Computed values

We ran binary-encounter-Bethe (BEB) theory on Hartree-Fock orbitals with an ωB97M-V threshold on gaseous Si(iBu)Cl3 (name: trichloro(isobutyl)silane) (remark: not checked against measurements) and found that its maximum total electron-impact ionization cross section is 21.6 Å² and its energy of the electron-impact ionisation cross-section maximum is 74 eV.
When gaseous AlMe2(NMe2) (name: (dimethylamido)dimethylaluminium) is calculated with binary-encounter-Bethe (BEB) theory on Hartree-Fock orbitals with an ωB97M-V threshold (remark: not checked against measurements), the maximum total electron-impact ionization cross section is 16.9 Å² and the energy of the electron-impact ionisation cross-section maximum is 72 eV.
When gaseous Si(CH2Ph)Cl3 (name: (benzyl)trichlorosilane) is calculated with binary-encounter-Bethe (BEB) theory on Hartree-Fock orbitals with an ωB97M-V threshold (remark: not checked against measurements), the maximum total electron-impact ionization cross section is 25.8 Å² and the energy of the electron-impact ionisation cross-section maximum is 74 eV.
When gaseous Ge(OH) (name: hydroxogermanium) is calculated with binary-encounter-Bethe (BEB) theory on Hartree-Fock orbitals with an ωB97M-V threshold (remark: not checked against measurements), the maximum total electron-impact ionization cross section is 5.60 Å² and the energy of the electron-impact ionisation cross-section maximum is 63 eV.
When gaseous In(EtCp)Me (name: (ethylcyclopentadienyl)(methyl)indium) is calculated with binary-encounter-Bethe (BEB) theory on Hartree-Fock orbitals with an ωB97M-V threshold (remark: not checked against measurements), the maximum total electron-impact ionization cross section is 23.7 Å² and the energy of the electron-impact ionisation cross-section maximum is 72 eV.
We ran binary-encounter-Bethe (BEB) theory on Hartree-Fock orbitals with an ωB97M-V threshold on gaseous GeMeF2 (name: difluoro(methyl)germanium) (remark: not checked against measurements) and found that its maximum total electron-impact ionization cross section is 7.25 Å² and its energy of the electron-impact ionisation cross-section maximum is 92 eV.
We ran binary-encounter-Bethe (BEB) theory on Hartree-Fock orbitals with an ωB97M-V threshold on gaseous RuI(CO) (name: carbonyliodoruthenium) (remark: not checked against measurements; Hartree-Fock's electronic state may differ from DFT's; a ground state's spin is unsure) and found that its maximum total electron-impact ionization cross section is 13.0 Å² and its energy of the electron-impact ionisation cross-section maximum is 66 eV.
When gaseous Sn(OEt) (name: ethoxotin) is calculated with binary-encounter-Bethe (BEB) theory on Hartree-Fock orbitals with an ωB97M-V threshold (remark: not checked against measurements), the maximum total electron-impact ionization cross section is 11.3 Å² and the energy of the electron-impact ionisation cross-section maximum is 67 eV.
When gaseous TaF4Cl (name: chlorotetrafluorotantalum) is calculated with binary-encounter-Bethe (BEB) theory on Hartree-Fock orbitals with an ωB97M-V threshold (remark: not checked against measurements; Hartree-Fock's electronic state may differ from DFT's), the maximum total electron-impact ionization cross section is 9.33 Å² and the energy of the electron-impact ionisation cross-section maximum is 108 eV.
When gaseous HfOCl2 (name: dichlorooxohafnium) is calculated with binary-encounter-Bethe (BEB) theory on Hartree-Fock orbitals with an ωB97M-V threshold (remark: not checked against measurements; Hartree-Fock's electronic state may differ from DFT's), the maximum total electron-impact ionization cross section is 11.1 Å² and the energy of the electron-impact ionisation cross-section maximum is 77 eV.
We ran binary-encounter-Bethe (BEB) theory on Hartree-Fock orbitals with an ωB97M-V threshold on gaseous GaCl2(NH3) (name: amminedichlorogallium) (remark: not checked against measurements) and found that its maximum total electron-impact ionization cross section is 12.3 Å² and its energy of the electron-impact ionisation cross-section maximum is 71 eV.
When gaseous Pt(CO) (name: carbonylplatinum) is calculated with binary-encounter-Bethe (BEB) theory on Hartree-Fock orbitals with an ωB97M-V threshold (remark: not checked against measurements; its ionization threshold is unsure; Hartree-Fock's electronic state may differ from DFT's), the maximum total electron-impact ionization cross section is 9.24 Å² and the energy of the electron-impact ionisation cross-section maximum is 80 eV.
We ran binary-encounter-Bethe (BEB) theory on Hartree-Fock orbitals with an ωB97M-V threshold on gaseous MgI(OH) (name: hydroxoiodomagnesium) (remark: not checked against measurements) and found that its maximum total electron-impact ionization cross section is 9.84 Å² and its energy of the electron-impact ionisation cross-section maximum is 58 eV.
We ran binary-encounter-Bethe (BEB) theory on Hartree-Fock orbitals with an ωB97M-V threshold on gaseous Ge(allyl)Me3 (name: (allyl)trimethylgermane) (remark: not checked against measurements) and found that its maximum total electron-impact ionization cross section is 19.6 Å² and its energy of the electron-impact ionisation cross-section maximum is 71 eV.
We ran binary-encounter-Bethe (BEB) theory on Hartree-Fock orbitals with an ωB97M-V threshold on gaseous RuFCl (name: chlorofluororuthenium) (remark: not checked against measurements; Hartree-Fock's electronic state may differ from DFT's) and found that its maximum total electron-impact ionization cross section is 8.31 Å² and its energy of the electron-impact ionisation cross-section maximum is 86 eV.
We ran binary-encounter-Bethe (BEB) theory on Hartree-Fock orbitals with an ωB97M-V threshold on gaseous GeCl4(NHMe2) (name: tetrachloro(dimethylamine)germanium) (remark: not checked against measurements) and found that its maximum total electron-impact ionization cross section is 22.7 Å² and its energy of the electron-impact ionisation cross-section maximum is 72 eV.
When gaseous CrOBr3 (name: tribromooxochromium) is calculated with binary-encounter-Bethe (BEB) theory on Hartree-Fock orbitals with an ωB97M-V threshold (remark: not checked against measurements; its ionization threshold is unsure; Hartree-Fock's electronic state may differ from DFT's), the maximum total electron-impact ionization cross section is 14.7 Å² and the energy of the electron-impact ionisation cross-section maximum is 71 eV.
We ran binary-encounter-Bethe (BEB) theory on Hartree-Fock orbitals with an ωB97M-V threshold on gaseous SnMe3(NHtBu) (name: (tert-butylamido)trimethyltin) (remark: not checked against measurements) and found that its maximum total electron-impact ionization cross section is 25.7 Å² and its energy of the electron-impact ionisation cross-section maximum is 72 eV.
When gaseous Pt(PF3)3 (name: tris(trifluorophosphine)platinum) is calculated with binary-encounter-Bethe (BEB) theory on Hartree-Fock orbitals with an ωB97M-V threshold (remark: not checked against measurements; Hartree-Fock's electronic state may differ from DFT's), the maximum total electron-impact ionization cross section is 19.9 Å² and the energy of the electron-impact ionisation cross-section maximum is 107 eV.
When gaseous Os(OH)2 (name: dihydroxoosmium) is calculated with binary-encounter-Bethe (BEB) theory on Hartree-Fock orbitals with an ωB97M-V threshold (remark: not checked against measurements; its ionization threshold is unsure; Hartree-Fock's electronic state may differ from DFT's; a ground state's spin is unsure), the maximum total electron-impact ionization cross section is 8.89 Å² and the energy of the electron-impact ionisation cross-section maximum is 84 eV.
We ran binary-encounter-Bethe (BEB) theory on Hartree-Fock orbitals with an ωB97M-V threshold on gaseous ReO3Me (name: methyltrioxorhenium) (remark: not checked against measurements; Hartree-Fock's electronic state may differ from DFT's) and found that its maximum total electron-impact ionization cross section is 9.94 Å² and its energy of the electron-impact ionisation cross-section maximum is 95 eV.
We ran binary-encounter-Bethe (BEB) theory on Hartree-Fock orbitals with an ωB97M-V threshold on gaseous cod (name: 1,5-cyclooctadiene) and found that its maximum total electron-impact ionization cross section is 19.0 Å².
When gaseous SiMe3(dmp) (name: (3-dimethylaminopropyl)trimethylsilane) is calculated with binary-encounter-Bethe (BEB) theory on Hartree-Fock orbitals with an ωB97M-V threshold (remark: not checked against measurements), the maximum total electron-impact ionization cross section is 27.4 Å² and the energy of the electron-impact ionisation cross-section maximum is 74 eV.
We ran binary-encounter-Bethe (BEB) theory on Hartree-Fock orbitals with an ωB97M-V threshold on gaseous Mg(CF3)2 (name: bis(trifluoromethyl)magnesium) (remark: not checked against measurements) and found that its maximum total electron-impact ionization cross section is 10.6 Å² and its energy of the electron-impact ionisation cross-section maximum is 114 eV.